DFT results

Compound, Space group, Functional, Result
Ga8SbAs7, F-43m, r2SCAN+rVV10, shear elastic modulus 45 GPa; elastic modulus 112 GPa
LaAgAs2, Pbcm, r2SCAN, shear elastic modulus 41 GPa; elastic modulus 105 GPa
GaInAu2, "P21/m, No. 11", r2SCAN+rVV10, shear elastic modulus 28 GPa; elastic modulus 76 GPa
Rh17MoV36C18, "P-6m2, No. 187", r2SCAN, shear elastic modulus 107 GPa; elastic modulus 282 GPa
Zn3Zr3O, "Fd-3m, No. 227", PBEsol, shear elastic modulus 75 GPa; elastic modulus 191 GPa
In3AgNa2, "Cm, No. 8", r2SCAN+rVV10, shear elastic modulus 13 GPa; elastic modulus 33 GPa
FeB-type ThSi, -, r2SCAN+rVV10, shear elastic modulus 40 GPa; elastic modulus 107 GPa
LaCO, "C2/m, No. 12", r2SCAN+rVV10, shear elastic modulus 25 GPa; elastic modulus 68 GPa
CuZrMg2, "I4/mmm, No. 139", r2SCAN, shear elastic modulus 40 GPa; elastic modulus 101 GPa
Hf4ScN5, "Immm, No. 71", r2SCAN, shear elastic modulus 176 GPa; elastic modulus 434 GPa
TiCu2Cs2Te4, "C222, No. 21", r2SCAN+rVV10, shear elastic modulus 17 GPa; elastic modulus 43 GPa
stannite Cu2ZnGeS4, I-42m, r2SCAN+rVV10, shear elastic modulus 37 GPa; elastic modulus 96 GPa
FeNbTe3, P21/m, r2SCAN, shear elastic modulus 15 GPa; elastic modulus 36 GPa
FeCu2Na3O6, "C2/m, No. 12", r2SCAN+U, shear elastic modulus 79 GPa
Ga6Ni4Nd, "P-6m2, No. 187", r2SCAN, shear elastic modulus 53 GPa; elastic modulus 140 GPa
InNa3S3, "C2/c, No. 15", r2SCAN+rVV10, shear elastic modulus 12 GPa; elastic modulus 31 GPa
MgCsBr3, "P63/mmc, No. 194", r2SCAN+rVV10, shear elastic modulus 8 GPa; elastic modulus 21 GPa
sulvanite-type TaCu3Te4, -, r2SCAN, shear elastic modulus 23 GPa; elastic modulus 57 GPa
B82-AlZr2, -, r2SCAN, shear elastic modulus 59 GPa; elastic modulus 149 GPa
pyrochlore Mn2Tl2O7, -, r2SCAN, shear elastic modulus 89 GPa; elastic modulus 232 GPa
Al2Ca3Ge3, "Pnma, No. 62", r2SCAN, shear elastic modulus 44 GPa; elastic modulus 105 GPa
AlGaCu2Te4, "I-4, No. 82", r2SCAN+rVV10, shear elastic modulus 28 GPa; elastic modulus 72 GPa
ZrSc4N4, "R-3m, No. 166", r2SCAN, shear elastic modulus 94 GPa; elastic modulus 236 GPa
IrYGe2, "Immm, No. 71", r2SCAN, shear elastic modulus 61 GPa; elastic modulus 158 GPa